Computed values

Formula, System, Theory, Remark, Result
SiH3N(CH3)2* → N(CH3)2* + SiH3* on Cp-precovered (1.9 nm⁻²) Co/Si-terminated CoSi(100), 1.56 nm² surface supercell, optB88-vdW//rev-vdW-DF2, the same calculation in rev-vdW-DF2 missed its lab check on clean surfaces' barriers; it may split as it lands, activation energy (Ea) relative to the adsorbed reactant state 1.09 eV
surface reaction SiCl2F2_ads → SiClF2_ads + Cl_ads on NiSi(010) terminated by both Ni and Si atoms (axis convention b < a < c), -, harmonic transition-state theory on r2SCAN+rVV10//rev-vdW-DF2, the same calculation in rev-vdW-DF2 missed its lab check on barriers, "log10(kf/s⁻¹) at 200 °C 7.6; log10(kf/s⁻¹) at 300 °C 8.4; log10(kf/s⁻¹) at 400 °C 9.0; log10 of the reverse rate constant in s⁻¹ at 300 °C, per site at unit coverages -2.4; log₁₀ of the surface reaction probability per collision from the gas phase at 300 °C -4.6"